Computed values

According to HSE06+D3, a freestanding sheet of PH4I in P4/nmm (1-layer) (remark: doubtful: two programs disagree under rVV10) has a height between the outermost atoms of 3.174 Å.